First-principles data

* Cd2Al2Se3Te2 (P-3m1), -3% (0001) biaxial strain: PET-MAD-S 1.6+D3(BJ) (machine-learned potential) average volume per atom 26 Å^3/atom
* Nb3Si5C8 (P3m1): DFT-PBEsol density of states within about 0.4 eV of the Fermi energy 0.350 states/eV per atom
* KLaSn2O6 (P4/mmm): MACE-MPA-0 (machine-learned potential) VRH shear modulus G 81.99 GPa, polycrystalline Young's modulus (Hill) 207.5 GPa, C11 268.7 GPa, C12 74.11 GPa, C13 90.98 GPa, C33 279.8 GPa
* FeIr3 (Pm-3m): PBEsol+SOC magnetic moment 0.0 μ_B/atom
* Pt2CuAl (P2/m), +1% strain applied along the [001] axis: MACE-MPA-0 (machine-learned potential) average volume per atom 15 Å^3/atom
* SrHfPb2O6 (F-43m): DFT-r2SCAN average electron effective mass 0.37 m₀
* Na3TaSe4 (I-42m), constrained to the Na3TaS4 lattice: DFT-HSE06 theoretical band gap 3.2 eV
* Nb2CoIrPd8 (P-4m2): DFT-PBEsol average volume per atom 15 Å^3/atom
* Mn2Fe3Ge (P6_3/mmc): HSE12s theoretical band gap 0.0 eV
* K2CdGeSe4 (I-4): DFT (LDA) average volume per atom 28 Å^3/atom
* CrB-type NbB (Cmcm), +3% biaxial strain in the (010) plane: DFT-PBEsol R(589 nm) 52.26 %, real part of the complex refractive index at 589 nm 3.214, extinction coefficient at 589 nm 3.028, real part of the complex refractive index at 193 nm 1.867, extinction coefficient at 193 nm 2.453
* Pd2AuTe6 (P-31m): r2SCAN+rVV10 average volume per atom 25 Å^3/atom